Computed values

## uncovered (100) face of copper, C atom (in CO; bonded to O, and to 4 Cu of the surface) of reacted Mo(CO)6 (split into C5MoO5 (on Cu) and CO (on Cu)), coverage = 0.99/nm2
RPBE ΔSCF on r2SCAN+rVV10 geometries results
remark: its lab check passed, but had no case like this; other products may be lower
C 1s binding energy (referenced to the Fermi level, calibrated to one measured line): 285.34 eV

## zinc-blende indium phosphide (space group F-43m, No. 216), complex of an O substitutional on P and a Mg substitutional on In (O_P–Mg_In), charge 0, C3v symmetry, local vibrational mode: the highest of 4, shared by the defect's Mg and O
RPBE at r2SCAN's lattice results
remark: may lie within the host's longitudinal optical band
harmonic frequency calculated in the 64-atom host supercell with one k-point: 373 cm⁻¹